First-principles data

[r2SCAN+rVV10] Ga2 P4 Si1 Zn1 (I-42m): theoretical density = 3.81 g/cm3, energy relative to the most stable decomposition products = 1 meV/atom, cohesive energy (E_coh) = 3.80 eV atom⁻¹
[r2SCAN] LiLaW2O8 (P-1): theoretical density = 6.64 g/cm3, energy relative to the most stable decomposition products = -8 meV/atom, cohesive energy (E_coh) = 6.43 eV atom⁻¹
[r2SCAN] As1 Ir16 Si15 (Cm): theoretical density = 12.96 g/cm3, energy relative to the most stable decomposition products = 15 meV/atom, cohesive energy (E_coh) = 6.54 eV atom⁻¹, density of states at the Fermi energy = 0.37 per eV per atom
[PBEsol] C1 Hf4 N1 (I4_1md): theoretical density = 13.19 g/cm3, energy relative to the most stable decomposition products = 30 meV/atom, density of states at the Fermi energy = 0.48 per eV per atom
[r2SCAN+rVV10] Ga1 Ni2 Pu1 (Pmma): theoretical density = 11.23 g/cm3, energy relative to the most stable decomposition products = 8 meV/atom, cohesive energy (E_coh) = 4.56 eV atom⁻¹, density of states at the Fermi energy = 0.60 per eV per atom
[r2SCAN+rVV10] GeSeCl2 (Pnna): theoretical density = 3.23 g/cm3, energy relative to the most stable decomposition products = 14 meV/atom, cohesive energy (E_coh) = 3.17 eV atom⁻¹
[r2SCAN+rVV10] Bi1 Nd5 Te4 (Immm): theoretical density = 7.41 g/cm3, energy relative to the most stable decomposition products = 2 meV/atom, density of states at the Fermi energy = 0.52 per eV per atom
[r2SCAN] Al2 Ge1 N4 Zn1 (Pc): theoretical density = 4.74 g/cm3, energy relative to the most stable decomposition products = 5 meV/atom, cohesive energy (E_coh) = 4.94 eV atom⁻¹
[r2SCAN] Au1 Pb1 Pd1 (Cmcm): theoretical density = 13.99 g/cm3, cohesive energy (E_coh) = 3.60 eV atom⁻¹, density of states at the Fermi energy = 0.32 per eV per atom
[r2SCAN+rVV10] Ag6 Mg1 S4 (P4_2/nmc): theoretical density = 5.86 g/cm3, energy relative to the most stable decomposition products = 60 meV/atom, cohesive energy (E_coh) = 3.34 eV atom⁻¹
[r2SCAN] Ir1 Ru2 (Cmcm): theoretical density = 15.91 g/cm3, energy relative to the most stable decomposition products = 8 meV/atom, cohesive energy (E_coh) = 6.62 eV atom⁻¹, density of states at the Fermi energy = 0.77 per eV per atom
[r2SCAN] As2 Cs1 Ru2 (I4/mmm): theoretical density = 6.60 g/cm3, energy relative to the most stable decomposition products = -78 meV/atom, cohesive energy (E_coh) = 4.29 eV atom⁻¹, density of states at the Fermi energy = 0.59 per eV per atom